| Crystal | Symmetry | Method | Bulk modulus B [GPa] |
|---|---|---|---|
| Ba3Cr2O8 | C2 | r²SCAN+U | 79 |